Calculations on BH3* → BH2* + H* on Rh(211) precovered with 1.7 hfac nm⁻² (1.78 nm² cell, hfac: hexafluoroacetylacetonate) with rev-vdW-DF2 (remark: this method missed its lab check on clean surfaces' barriers; the layer has a lower arrangement that the search missed; the search may have missed a lower arrangement of the layer; any barrier to entering the layer is left out) yield an apparent activation barrier, referenced to the gas-phase reactant of -2.44 eV.
Calculations on CH3OH(ad) → CH3O(ad) + H(ad) on Cp/Ru(0001) (Cp precoverage 1.3 × 10¹⁴ cm⁻²) (periodic surface cell of 1.59 square nanometres) with optB88-vdW//rev-vdW-DF2 (remark: the same calculation in rev-vdW-DF2 missed its lab check on clean surfaces' barriers; any barrier to entering the layer is left out) yield an apparent activation barrier, referenced to the gas-phase reactant of -0.06 eV.